{"formula": "clean Ir(111)", "case": "ordered monolayer of the carboxylic acid C9H18O2 (R-COOH → RCOO* + ½ H2, R = octyl), coverage 3.93 molecules nm⁻², 1 per surface cell", "xc": "r²SCAN+rVV10 on rev-vdW-DF2 geometries", "remark": "not checked against measurements", "φ (uncoated substrate) [eV]": 5.64}